Computed values

Within HSE06, a Sb(La) center in hexagonal lanthanum oxide (charge +1, spin 1/2, about C3v symmetry) (remark: this charge is never the stable one) is found to have a total lanthanum spin population of 0.02 electrons, a total oxygen spin population of 0.60 electrons and a total antimony spin population of 0.37 electrons.